Calculated properties

crystal; symmetry; method; remark; result
BaPdGaAl; No. 160; r²SCAN; -; density of electronic states at ε_F 0.61 per eV per atom
CrSn2O5; No. 2; r2SCAN+U; -; ΔE_f -1.8 eV atom⁻¹
Ca2Pd4InGe3; No. 115; r²SCAN; -; "lightness in the CIE L*a*b* color space 86; a* value -5; b* coordinate in CIELAB colour space 16; CIELAB chroma C* 16"
Sr2Pt3ZnAs4; P-4m2; r²SCAN; -; computed E_g 0.0 eV
Ta2Te; No. 12; r²SCAN; metallic, and in good metals electrons carry most of the heat; "bulk/shear modulus ratio 2.00; P-wave velocity V_P 3.78 km/s; transverse speed of sound 2.07 km/s; average sound speed v_avg 2.31 km/s; θ_D 251 K; κ_min 0.59 W/(m K)"
C16H12N4O4Zn; No. 15; r2SCAN+rVV10; -; electron band mass 13.00 m_e
Ni2PtIn; No. 119; r²SCAN; -; ΔE_f -0.2 eV atom⁻¹
LaZn2Al3; No. 12; r²SCAN; -; "interband part of Im ε(ω) at a photon energy of 3 eV 18; interband part of Im ε(ω) at a photon energy of 5 eV 5.6"